First-principles data

Ba2SrBi6Ta6O27 (Immm) / r2SCAN shifted to the HSE06 gap / refractive index at 589 nm (along a) 2.34 / refractive index at 589 nm (along b) 2.33 / refractive index at 589 nm (along c) 2.28
Cs3RbHg2Sn2 (Pm) / r2SCAN shifted to the HSE06 gap / refractive index at 589 nm (along b) 3.93 / refractive index at 589 nm (at 30° from a) 2.62 / refractive index at 589 nm (at 49° from c) 4.43
Na4HgBi2 (R-3m) / r2SCAN+rVV10 shifted to the HSE06 gap / refractive index at 589 nm (across c) 2.67 / refractive index at 589 nm (along c) 6.77
LiAlS3O6Cl4 (Pnma) / r2SCAN+rVV10 shifted to the HSE06 gap / refractive index at 589 nm (along a) 1.81 / refractive index at 589 nm (along b) 1.71 / refractive index at 589 nm (along c) 1.65